Calculated properties

| Crystal | Space group | Case | Functional | Remark | Result |
|---|---|---|---|---|---|
| Al | Fm-3m | Be on Al's site at the coherent twin boundary on (111), bulk site taken as the zero of energy | RPBE on rescaled r²SCAN geometries (VASP) | not checked against measurements | site energy ΔE in a hexagonal (ABA) stacking environment, 0.0 Å from the central plane of the planar defect 0.040 eV; site energy ΔE in a cubic (ABC) stacking environment, 2.3 Å from the central plane of the planar defect 0.015 eV; site energy ΔE in a cubic (ABC) stacking environment, 4.6 Å from the central plane of the planar defect -0.011 eV |
| amorphous HfO2 between TiN(001) electrodes | - | Hf atom (bonded to 5 O at 2.02 to 2.13 Å and 1 N at 2.19 Å; 2.3 Å into the amorphous HfO2 from the electrode's outer plane) in a stack | LAK ΔSCF on r²SCAN geometries | atoms' shifts narrowly missed their lab check; one small model of the interface; the stack has a lower, rebuilt form; a final state screened by an electron from the metal, up to 1 eV under the poorly screened one; the oxide's binding energies are probably too high | Hf 4f chemical shift with respect to HfF4 vapour (solid's binding energy from the Fermi level, vapour's from the vacuum level) -8.86 eV |
| gaseous ZnHF | - | name: fluorohydridozinc | binary-encounter-Bethe (BEB) theory on Hartree-Fock orbitals with an ωB97M-V threshold | not checked against measurements | total electron impact ionisation cross-section at 200 eV 3.74 Å²; total electron impact ionisation cross-section at 500 eV 2.62 Å²; total electron impact ionisation cross-section at 1000 eV 1.74 Å² |
| wurtzite CdSe | P63mc | C on Se's site | r²SCAN+rVV10 | the spin is unsure | unpaired-electron count n_unp at a net charge of +3 1; unpaired-electron count n_unp at a net charge of 0 2; unpaired-electron count n_unp at a net charge of -1 1; unpaired-electron count n_unp at a net charge of -2 0.0; C local moment for q = +3 (PAW sphere) 0.22 Bohr magnetons; C local moment for q = 0 (PAW sphere) 0.65 Bohr magnetons |
| amorphous Ga-Zn mixed oxide with a molar Ga-to-Zn ratio of 1:2 | - | Ga atom (bonded to 4 O; 3.69 Å from the defect) at interstitial H (charge +1; as a hydroxyl; nearest metals Ga at 2.4 Å, Zn at 2.5 Å, Zn at 2.6 Å, Ga at 2.8 Å and Zn at 3.1 Å) | HSE06 on r²SCAN geometries | such values missed their lab check; a learned potential made the glass | ⁷¹Ga quadrupole coupling C_Q (eQV_zz/h) 18.4 MHz |
| monoclinic HfO2 | - | aluminum-for-hafnium substitution, charge -1, atom: Hf with 7 O at 2.05 to 2.25 Å, 3.7 Å from the defect | HSE06 ΔSCF on r²SCAN geometries | such values missed their lab check, which had only other elements; the frozen core may make Hf's shifts 10 to 20% too large | Hf 4f binding energy shift with respect to the pristine bulk -0.41 eV |
| beta-Si3N4 | P63/m | N on Si's site, net spin 1 μB at charge +2 and 0 μB at charge +1 | DFT-r2SCAN | a lower electronic state was found; one charge would lose its carrier to a band; such values missed their lab check | Franck–Condon relaxation energy in charge state +1 after a vertical transition from charge state +2 1.00 eV |
| bare C54 TiSi2(001) surface | - | full inhibitor layer of butanal (bound by butanal → C4H7O* + H*), supercell area 1.57 nm², surface density 3.8 molecules per nm² | r²SCAN+rVV10 | the slab has a lower form | work function (WF) 3.72 eV |
| polar orthorhombic (Pca21) HfO2 with Mg on 3.12% of the cation sites and compensating vacancies on 1.56% of the O sites | - | (001) thin film under +2% biaxial strain, one quasirandom Hf31MgO63 supercell | DFT-PBEsol | not checked against measurements | lattice constant a 5.325 Å; b 5.116 Å; lattice constant c 4.996 Å |
| monoclinic Ga2O3 | - | oxygen divacancy, O sites: CN = 3 to Ga, d_avg = 1.91 Å, and CN = 4 to Ga, d_avg = 2.01 Å, M = 1 μB (q = +3), 0 μB (q = +2), metastable at q = +2 | DFT-r2SCAN | one charge is never the lowest (negative U); the pair isn't bound at some charges; such values missed their lab check | photoluminescence linewidth at 0 K for recombination of a conduction-band electron with the defect in charge state +3 0.44 eV |
| the gas-phase dissociative ionization e⁻ + YH(vinyl)2 → Y(vinyl)2⁺ + H + 2 e⁻ | - | - | CCSD(T)//ωB97X-D3(BJ) | not checked against measurements | thermodynamic threshold energy at 0 K 8.49 eV |
| rutile TiO2 | - | iridium-for-titanium substitution, Δμi = 0 for all elements, relative to the elemental phases | DFT-HSE06 | a hybrid suits this metal reservoir poorly; not checked against measurements | formation energy (charge -1, Fermi level at VBM) 9.54 eV |
| InGaZnO4 | P2/m | selenium-for-oxygen substitution, Ga and Zn ordered in rows, charge +1, spin 1/2, on the O site with 2 Ga and 2 Zn at a mean 2.03 Å, about Cs symmetry, nucleus: O with 2 Ga at 1.88 Å and 1 Zn at 2.03 Å, 2.92 Å from the atom with the most spin | r²SCAN on HSE06 geometries | this charge is never the stable one | CQ(¹⁷O) 6.38 MHz; net unpaired spin inside the atomic Voronoi polyhedron 0.045 electrons |
| α-quartz SiO2 | P3221 | Cu on Si's site, charge -1, spin 1, about C2 symmetry, nucleus: O with 2 Si at 1.60 to 1.62 Å, 4.33 Å from the atom with the most spin, mean of 2 alike | PBEsol on HSE06 geometries | - | a_iso(¹⁷O) -3.77 MHz; anisotropic part b of the ¹⁷O hyperfine interaction (A∥ = a_iso + 2b) -0.96 MHz; CQ(¹⁷O) -5.15 MHz; net unpaired spin inside the atomic Voronoi polyhedron 0.012 electrons |
| the reaction Al(CH3)(Cp)* → Al(Cp)* + CH3* on Al-terminated θ-CuAl2(001) | - | - | rev-vdW-DF2 | the barrier may be far too high, as the path may not begin at the reactant's lowest pose; the path may not begin at the reactant's pose | breaking Al-C bond distance at the TS 2.67 Å; modulus of the imaginary harmonic frequency of the transition structure on a rigid slab 68 cm-1; net QTAIM charge on the adsorbate in the transition state -0.41 e; ZPE correction to the forward barrier 0.02 eV |
| TiAl3 | I4/mmm | Ga migration by the vacancy mechanism, on Al's site, paired with a vacancy of Al | DFT-r2SCAN | this method missed its lab check; an upper bound | extrinsic diffusion activation energy (fixed vacancy concentration) 0.99 eV |
| gaseous SeS⁻ | - | doublet, anion of: selenium monosulfide | ωB97X-D3(BJ) | - | selenium–sulfur distance 2.124 Å |
| dimerized Si(100) (2×1) precovered with one H per dimer atom and loaded with an additional 5.1 HCl per nm² | - | recoil ejection of SiCl3 from the surface, T = 0 K, supercell area 1.18 nm², outward normal recoil of the whole SiCl3 species, with its Si atom 1.07 Å deeper than the topmost atom and 1 Si–Si bond to the surface | DFT-r2SCAN | Bader's method divides the host's own bonds unreliably | QTAIM charge of the kicked Si atom prior to the kick 1.86 e; mean partial charge from Bader analysis on the silicon attached to it before momentum transfer 0.85 e |
| ethylene glycol adsorbed on bare Cu(111) | - | coverage 1.14 × 10¹⁴ cm⁻², molecular state | vdW-DF2 | - | shortest adsorbate–surface O–Cu distance 2.37 Å |
| germanium–hydrogen bond cleavage by HF in aqueous media for germanium modeled as a Ge(GeH3)(OH)2–H cluster | - | extra explicit waters: 3, etchant: 1 M, mechanism: associative | ωB97M-V/C-PCM//B3LYP-D4 | this method missed its lab check; ωB97M-V's barriers for Ge and SiGe are far above those from measured etch rates | activation free energy at 25 °C (largest rise from the reactants or any earlier minimum) 113.7 kJ mol⁻¹; log10 of the pseudo-first-order Eyring rate constant per bond in s⁻¹ at 25 °C and 1 mol/L etchant -7.1 |
| gas-phase reaction Ni(Me-amd)2 → Ni(CH3NC(CH3)NCH2) + HMe-amd | - | HMe-amd: N,N'-dimethylacetamidine, Me-amd: N,N'-dimethylacetamidinate | PBE0-D3(BJ) | a bond opens before this saddle, over an unknown barrier | TS imaginary mode frequency (absolute value) 922 cm-1; breaking C-H bond distance at the TS 1.375 Å; breaking Ni-N bond distance at the TS 2.813 Å; length of the forming N-H bond in the transition state 1.576 Å |
| amorphous In-Zn mixed oxide with a molar In-to-Zn ratio of 5:1 | - | O atom (bonded to 3 In at 2.07 to 2.11 Å), sample 1, generated by quenching, no defect introduced | r²SCAN with semicore states | such values missed their lab check; a learned potential made the glass | ¹⁷O QCC (C_Q) 7.88 MHz |
| (100)-(2×1) Si0.5Ge0.5 with one Cl on each dimer atom | - | etch step (*Si)2(*SiCl)GeCl → the surface without it + GeCl2(g) (GeCl2 leaving, with its neighbour's Cl), one Ge at the site coordinated before the step to Cl at 2.16 Å and Si at 2.40, 2.41 and 2.46 Å, 1.22 nm² simulation cell | RPBE//r²SCAN+rVV10 | r2SCAN+rVV10 missed its lab check on barriers; for the first to leave a perfect terrace; one random arrangement of the alloy; other bonds change too; the products lie above the transition state; the saddle covers only part of the step; the saddle may be that of another motion | kinetic barrier 3.10 eV; overall activation energy with desorption included, taken as the largest climb from any state to a later one 3.10 eV |
| Ru deposition on an Ru(0001) substrate by thermal ALD with sequential exposures to Ru(PF3)5 and then HCHO | - | doses: 10 Pa for 2 s then 100 Pa for 10 s, with 5 s purges | a mean-field microkinetic model on rev-vdW-DF2 (worse than guessing on published processes) | this model missed its lab check; no growth of Ru, with solid C favoured; that may be false, as this functional puts deposition too far uphill | net growth per cycle (GPC) of Ru at 100 °C 0.00 atoms/nm²; net growth per cycle (GPC) of Ru at 300 °C 0.00 atoms/nm²; net growth per cycle (GPC) of Ru at 400 °C 0.00 atoms/nm² |
| gaseous BBrI | - | name: bromoiodoboron | binary-encounter-Bethe (BEB) theory on Hartree-Fock orbitals with an ωB97M-V threshold | not checked against measurements | σ_max (total electron-impact ionization) 10.9 Å²; electron impact energy at maximum σ_ion 58 eV |
| the gas-phase dissociative ionization e⁻ + TiF4(py) → TiF3(py)⁺ + F + 2 e⁻ | - | py: pyridine | PBE0-D3(BJ)//ωB97X-D3(BJ) | not checked against measurements | thermodynamic threshold energy at 0 K 11.78 eV |
| Rh/TiN/Rh sandwich with fcc (111) metal and a 15-plane, N-terminated B1 TiN(111) interlayer | - | layers given from bottom to top, coincidence supercell of 9:7:9 surface cells, strain ≤ 1.2%, close-packed directions rotated by 19° then 19° from one crystal to the next, leads in twin orientation | LAK + Landauer transport | the same calculation in r2SCAN missed its lab check on sharp joins of pure metals; an idealized interface | areal resistance 2.67 fΩ m²; average reflection probability R 85.6 %; specific Landauer conductance (per unit area) 0.3212 ×10¹⁵ S/m² |
| Cu atom dissolved interstitially in amorphous As2Se3 | - | charge q = +1, average of all cells | r²SCAN+rVV10 on r²SCAN geometries | the same calculation in r2SCAN missed its lab check; a learned potential made the glass; the guest binds to a flaw of the glass in some cells | Em for migration 10 Å away from the lowest-energy site 0.79 eV |
| aqueous-phase, H2PO4⁻-mediated Si–N hydrolysis of the SiN_x cluster model Si(NHSiH3)3-NH2 | - | extra explicit waters: 3, etchant: 1 M, mechanism: associative | r²SCAN-D4/SMD//B3LYP-D4 | this method missed its lab check; the change with temperature is unreliable; ωB97M-V's Si-N barriers are far below those from measured etch rates | log10 of the pseudo-first-order Eyring rate constant per bond in s⁻¹ at 80 °C and 1 mol/L etchant 5.6; log10 of the pseudo-first-order Eyring rate constant per bond in s⁻¹ at 160 °C and 1 mol/L etchant 5.3 |
| 3C-SiC | - | carbon–silicon divacancy, 3C polytype, charge +1, spin 3/2, about C3v symmetry, nucleus: Si with 4 C at 1.85 to 1.89 Å, 1.85 Å from the atom with the most spin, mean of 3 alike | PBEsol on HSE06 geometries | a state with opposed spins is lower; not HSE06's ground state; the isotropic part lacks core polarization | isotropic hyperfine interaction with the ²⁹Si nucleus 8.57 MHz; anisotropic part b of the silicon-29 hyperfine interaction (where A∥ = a + 2b) -0.09 MHz |
| gas-phase dissociative electron attachment e⁻ + TeHEt → TeH⁻ + C2H5 | - | - | r²SCAN-D4//ωB97X-D3(BJ) | not checked against measurements | thermodynamic threshold energy at 0 K -0.06 eV |
| isolated neutral Sc–Fe atom pair | - | lowest electronic state found, classical scattering, repulsive part of the potential, vs. center-of-mass energy | scalar-relativistic ωB97M-V | not checked against measurements | transport cross-section σtr at E = 100 eV 2.84 Å²; transport cross-section σtr at E = 300 eV 1.78 Å²; transport cross-section σtr at E = 1000 eV 0.985 Å²; transport cross-section σtr at E = 3000 eV 0.486 Å² |